DFT results

Q: What does rev-vdW-DF2 give for an iron substitutional on vanadium (Fe_V) in S4VW in P-6m2 (1 in 4)?
A: The unit cell dimension a is 3.145 Å, the lattice constant c is 12.10 Å, the average nearest-neighbor distance at the 6-coordinate dopant site is 2.295 Å and the lattice volume change on a per-atom basis is -1.290 %.

Task: estimate the SOGGA result for a (100)-oriented slab of SnTe5 (about 11 Å thick, with S for the outermost Te).
Answer: electronic density of states near the Fermi level (within about 0.2 eV) 0.422 states/eV per atom